Simulation summary

Crystal	Space group	Case	Method	Remark	Result
amorphous SiO2 with 4.1 OH per nm²	-	butanoic acid adsorbed, 1.45 nm² cell, gas at 10 Pa	transition-state theory on ωB97M-V//r2SCAN+rVV10	not checked against measurements; one patch of a glass that a learned potential made; the slab has a lower form	log10(equilibrium coverage) of the molecularly adsorbed species at 250 °C, as a fraction of sites and with reactions neglected -2.5
gas-phase dissociative electron attachment e⁻ + Et2O → CH3CH2OCH2CH2⁻ (as loosely held pieces) + H	-	parent molecule: diethyl ether	r2SCAN-D4//ωB97X-D3(BJ)	not checked against measurements	thermochemical threshold at 0 K 3.11 eV
Si(100)-(2×1), with one H on each dimer atom	-	reaction Si-H* + Ru(EtCp)(dmpd) → Si-Ru(dmpd)* + EtCpH (with further changes of bonds; Ru(EtCp)(dmpd) = (2,4-dimethylpentadienyl)(ethylcyclopentadienyl)ruthenium), 1.18 nm² cell	optB88-vdW//r2SCAN+rVV10	r2SCAN+rVV10 missed its lab check on barriers; a lower path may exist; crowded by its periodic images; the saddle covers only part of the step	surface reaction barrier starting from the adsorbed state 1.56 eV
amorphous Ga₂O₃	-	O atom (bonded to 3 Ga at 1.82 to 1.97 Å), quenched sample no. 3, free of defects	LAK on r2SCAN geometries	such values missed their lab check; a learned potential made the glass	nuclear quadrupole coupling constant C_Q of ¹⁷O 4.85 MHz
electron-impact fragmentation of RhFCl₂ gas into the cation RhCl₂⁺ and the atomic anion F⁻	-	-	r2SCAN-D4//ωB97X-D3(BJ)	not checked against measurements; a ground state's spin is unsure	thermochemical threshold at 0 K 9.73 eV
a 6-atom Rh cluster on bare RuAl(110)	-	unreacted with the surface	RPBE	the same calculation in r2SCAN+rVV10 missed its lab check; a larger cell may hold a lower, longer shape	energy of the heaped or upright form less the flat-lying form 1.10 eV
an antiparallel bilayer of BN in Ab Cb stacking	-	sites lettered from the bottom, anions in capitals	rev-vdW-DF2 with spin-orbit coupling	not checked against measurements	energy of the top of the valence band measured from the vacuum level on the upper side, at 0.98 of the distance from Γ to K -6.014 eV; share of the VBM partial charge density in layer 1 from the bottom 50 %; share of the VBM partial charge density in layer 2 from the bottom 50 %; E_CBM at K w.r.t. the vacuum above the top surface -1.906 eV; fraction of the CBM probability density in layer 1 from the bottom 50 %; fraction of the CBM probability density in layer 2 from the bottom 50 %
reaction NH* + O* → OH* + N* on N/Ti-terminated TiN(100)	-	-	harmonic transition-state theory on RPBE//rev-vdW-DF2	-	common logarithm of the rate constant of the forward reaction in s⁻¹ per site, at 200 °C and unit coverages -5.1; common logarithm of the rate constant of the forward reaction in s⁻¹ per site, at 300 °C and unit coverages -2.1; common logarithm of the rate constant of the forward reaction in s⁻¹ per site, at 400 °C and unit coverages -0.1; log10 of the reverse rate constant in s⁻¹ at 300 °C, per site at unit coverages 9.5
a-InGaZnO₄ cooled at a rate of 3 × 10¹² K/s	-	Zn atom (bonded to 4 O; 3.95 Å from the defect) at an O vacancy holding one H (charge +1; as H on metal; the missing O was bonded to 2 In, 1 Ga and 1 Zn; nearest metals Ga at 1.6 Å, Zn at 2.0 Å, In at 2.2 Å, In at 2.6 Å and Zn at 3.3 Å)	HSE06 on r2SCAN geometries	such values missed their lab check; a learned potential made the glass	C_Q(⁶⁷Zn) -18.9 MHz
clean Cu(111) surface	-	reaction C3H7Cl2Si* + H2O → C3H8Cl2Si + OH* at a full inhibitor layer of trichloro(propyl)silane (bound by Si(nPr)Cl3 → SiC3H7Cl2* + Cl*; 2.0 per nm²), 1.48 nm² periodic slab model	RPBE//r2SCAN+rVV10	r2SCAN+rVV10 missed its lab check on layers' densities and losses	transition-state energy relative to the separated reactants 1.45 eV; reaction energy from the separated reactants to the adsorbed products 0.33 eV; ΔE_rxn (separated reactants → separated products) -0.31 eV; product desorption energy -0.64 eV
AlMe2Cl adsorbed on Ru(0001), with a full layer of H in fcc hollows	-	molecularly adsorbed at 0.99 per nm²	vdW-DF2	not checked against measurements; counts from the monomer, though the vapour can be largely dimers	adsorption energy, defined as E(adsorbate/surface) − E(surface) − E(free adsorbate) -0.46 eV
gas-phase dissociative ionization e⁻ + LaCl2(SMe) → LaCl2 + SMe⁺ + 2 e⁻	-	-	CCSD(T)//ωB97X-D3(BJ)	not checked against measurements	thermochemical threshold at 0 K 12.96 eV
disordered RuO₂ adlayer on Ru(0001) with surface OH coverage of 3.8 per nm² (model of native RuOx on Ru)	-	reaction Ru(tmm)(CO)3 → Ru(CO)3* + tmm* (Ru(tmm)(CO)3 = tricarbonyl(trimethylenemethane)ruthenium), at a gas pressure of 10 Pa, in a 1.57 nm² simulation cell	transition-state theory on optB88-vdW//r2SCAN+rVV10	r2SCAN+rVV10 missed its lab check on sticking probabilities; includes a change of the surface's moments; its electronic state is in doubt; one patch of a glass that a learned potential made; the adsorbed molecule has a nearly broken bond; the product can fall back, so it assumes a further step that takes 1 s; with estimated vibrations	common logarithm of the net per-site reaction rate in s⁻¹ at 150 °C, competition from other reactions ignored -11.5; common logarithm of the net per-site reaction rate in s⁻¹ at 250 °C, competition from other reactions ignored -11.0; common logarithm of the net per-site reaction rate in s⁻¹ at 350 °C, competition from other reactions ignored -11.5; common logarithm of the net per-site reaction rate in s⁻¹ at 450 °C, competition from other reactions ignored -11.8
gas-phase dissociative electron attachment e⁻ + YCl2(OMe) → YCl(OMe) + Cl⁻	-	-	CCSD(T)//ωB97X-D3(BJ)	not checked against measurements	thermochemical threshold at 0 K 1.77 eV
the fcc Ir(111) / 4 atomic planes of rock-salt HfN(001) / fcc Ir(111) junction	-	listed from the bottom up, matched at 5:3:5 surface cells, strained by up to 2.7%, each crystal's close-packed rows turned from the last one's by 14° then 14°, the two leads aligned	RPBE	the same calculation in r2SCAN missed its lab check; an idealized interface	adhesion strength as work of adhesion, HfN to overlying Ir 2.70 J m⁻²
regular Si-O bond near the interface of nitrided SiO2 on 4H-SiC(11-20)	-	0.7 Å into the amorphous SiO2 from interface 1, total charge 0, reaction: Si-O + H2 → Si-H + H-O	r2SCAN	one path at one site in one model; not checked against measurements	energy barrier from the initial state to the transition state 2.46 eV; back-reaction barrier, Eb,rev 0.56 eV; reaction energy (negative = exothermic) 1.89 eV
S_Mo in free-standing monolayer 2H-MoS₂ under 2% biaxial compressive strain	-	-	HSE06	not checked against measurements	formation energy when neutral (from α-S and bcc Mo) 7.63 eV; defect formation energy in the neutral charge state, Mo-rich limit 9.07 eV; defect formation energy in the neutral charge state, S-rich limit 4.75 eV
gas-phase negative ion formation via e⁻ + SiH(NH₂) → Si(NH₂) + H⁻	-	-	PBE0-D3(BJ)//ωB97X-D3(BJ)	not checked against measurements	thermochemical threshold at 0 K 2.45 eV
isolated neutral Ne–Co atom pair	-	lowest-energy electronic solution found, vs. two non-interacting atoms	scalar-relativistic LDA	not checked against measurements	V(r = 1 Å) 39.71 eV; V(r = 1.1 Å) 23.75 eV; V(r = 1.2 Å) 14.10 eV; V(r = 1.3 Å) 8.312 eV; V(r = 1.4 Å) 4.836 eV; V(r = 1.5 Å) 2.868 eV
aqueous-phase reaction of F⁻ with SiH₂(OH)–OSiH₃ (HSQ cluster model) that breaks the Si–O bond	-	3 extra explicit H2O, [etchant] = 1 M, associative pathway	DLPNO-CCSD(T)/CBS//B3LYP-D4 plus ωB97M-V/SMD solvation	this method missed its lab check; no saddle was found, so a constrained structure stands in for it	Gibbs free energy of TS2 (Si–O bond cleavage) relative to the separated reactants at 25 °C 65.3 kJ/mol
Pt	Fm3̄m, #225	under (111)[112̄] shear, all other stress components relaxed	r2SCAN	a lower, probably false magnetic state was set aside; run without spin, though a magnetic state lies lower at the highest stress	relative volume change at 7% shear strain 0.2 %; relative volume change at 10.5% shear strain 0.4 %
free-standing 1T-PtSe₂ monolayer with As at the Se site	-	-	dielectric-dependent range-separated hybrid r2SCAN	such values missed their lab check	(+/0) defect level above the top of the valence band 0.32 eV; (+/0) defect level below the bottom of the conduction band 2.15 eV; CTL (+1/0) w.r.t. vacuum -6.12 eV; (0/-) defect level above the top of the valence band 1.28 eV; (0/-) defect level below the bottom of the conduction band 1.20 eV; CTL (0/-1) w.r.t. vacuum -5.17 eV
a-InGaZnO (In:Ga:Zn = 5:1:3)	-	O atom (bonded to 3 In; 2.86 Å from the defect) at an O vacancy holding two H (charge +2; as one H on metal and a hydroxyl; the missing O was bonded to 3 In and 1 Zn; nearest metals In at 2.1 Å, In at 2.1 Å, In at 2.6 Å, Zn at 2.7 Å and In at 3.6 Å)	r2SCAN	such values missed their lab check; a learned potential made the glass; includes a lasting rearrangement of the glass	nuclear quadrupole coupling constant C_Q of ¹⁷O 5.82 MHz; electric-field-gradient (EFG) asymmetry η 0.44
SiMe4 adsorbed on AlN(0001), with NH2 on three in four of the top Al atoms and NH3 on the rest	-	coverage 1.00 per nm², intact	r2SCAN+rVV10	the slab has an unscreened polarization field	net atoms-in-molecules (Bader) charge on the adsorbate -0.01 e; vacuum level shift ΔE_vac due to adsorption 0.25 eV